Simulation summary

[HSEsol] As₂Se₃, sheet: electron affinity = 3.5 eV
[PBE] RhPt2 (P-3m1), Pd substituting for Rh, under +1.5% of biaxial strain in the (0001) plane ({111} on the underlying cubic axes), 1 in 9 (remark: doubtful: the average over energy may be far from the value at the Fermi level itself, and can even change the other way): density of states within about 0.4 eV of the Fermi energy = 1.668 states/eV per atom
[revPBE] hexagonal NZr (P6₃/mmc, no. 194): density of states within about 0.2 eV of the Fermi energy = 0.275 states/eV per atom
[PBE] epsilon-H₂Ti (I4/mmm, no. 139), (101) surface plane, 10.2 Å film: work function Φ = 4.1 eV